First-principles data

triclinic S1 Sb8 Se5 Te6 (P1)
functional: PET-OMAD-S+D3(BJ) (machine-learned potential)
K0: 48 GPa

monoclinic Cd3 Se4 Te1 Zn2 (Cm)
functional: DFT (PBE)
K0: 47 GPa

tetragonal Co1 Ge2 Pd1 Pt2 Si2 (I4mm)
functional: MACE-MPA-0 (machine-learned potential)
K0: 164 GPa

cubic Al1 C2 Fe6 In1 (Fm-3m)
functional: SevenNet-l3i5 (machine-learned potential)
K0: 237 GPa

tetragonal Al1 In1 N2 (P-4m2)
functional: r2SCAN meta-GGA
K0: 173 GPa

tetragonal In1 N2 Sc1 (P4/mmm)
functional: MS2
K0: 195 GPa

trigonal Cu3 Ir3 Ni1 Pt2 (P31m)
functional: PET-OMat-S (machine-learned potential)
K0: 224 GPa

trigonal Mo1 N4 Nb2 Ti1 (P-3m1)
functional: PET-MAD-S 1.6 (machine-learned potential)
K0: 266 GPa

K3Na (Fm-3m)
functional: DFT (PBE)
K0: 7 GPa

Cd6SeSTe4 (P3)
functional: PBE+D3(BJ)
K0: 45 GPa

monoclinic Al4 Ni3 (C2/m)
functional: EAM (force field)
K0: 135 GPa

hexagonal N2 W1 Zr1 (P-6)
functional: PET-MAD-S 1.6 (machine-learned potential)
K0: 282 GPa